First-principles data

Q: What does r²SCAN give for recoil-free γ-ray resonance absorption by ruthenium-99 in ScRu2Si2 [Pbcm, #57]?
A: The average isomer shift relative to Ru metal is -0.28 mm/s.

Q: What does r²SCAN give for the 99Ru Mössbauer spectrum of Ti5Ru4Pd [P4/mmm]?
A: The average isomer shift relative to Ru metal is 0.03 mm/s.

Q: What does r²SCAN give for recoil-free γ-ray resonance absorption by ruthenium-99 in Hf5Ru6In [Immm, #71]?
A: The average isomer shift relative to Ru metal is -0.22 mm/s.

Q: What does r²SCAN give for recoil-free γ-ray resonance absorption by ruthenium-99 in Bi3CmRu4O14 [R-3m, #166]?
A: The average isomer shift relative to Ru metal is -0.31 mm/s.

Q: What does r²SCAN give for recoil-free γ-ray resonance absorption by ruthenium-99 in Cu2Ru3O8 [C2/m, #12]?
A: The average isomer shift relative to Ru metal is -0.25 mm/s.

Q: What does r²SCAN give for recoil-free γ-ray resonance absorption by ruthenium-99 in Ca8Ru3N8 [C2/m, #12]?
A: The average isomer shift relative to Ru metal is 0.36 mm/s.

Q: What does r²SCAN give for recoil-free γ-ray resonance absorption by ruthenium-99 in Ru6AlSi5 [Immm, #71]?
A: The average isomer shift relative to Ru metal is -0.44 mm/s.

Task: estimate the r²SCAN result for recoil-free γ-ray resonance absorption by ruthenium-99 in Y2ScRu3 [Cmmm, #65].
Answer: average isomer shift relative to Ru metal -0.18 mm/s